Calculated properties

substitutional fluorine impurity (F_O) in an amorphous oxide of In and Zn in the atomic ratio 1:2 by DD-PBE0 (remark: a learned potential made the glass; not checked against measurements) => standard deviation over sites of the reaction energy for filling the O vacancy from ½F2 (charge +2 when empty, +1 when filled, Fermi level at the CBM) 0.81 eV
F on O's site in amorphous Ga-Zn oxide (Ga:Zn = 1:1) by HSE (remark: a learned potential made the glass; not checked against measurements) => standard deviation over sites of the reaction energy for filling the O vacancy from ½F2 (charge 0 when empty, +1 when filled, Fermi level at the CBM) 0.37 eV, standard deviation over sites of the reaction energy for filling the O vacancy from ½F2 (charge +2 when empty, +1 when filled, Fermi level at the CBM) 0.51 eV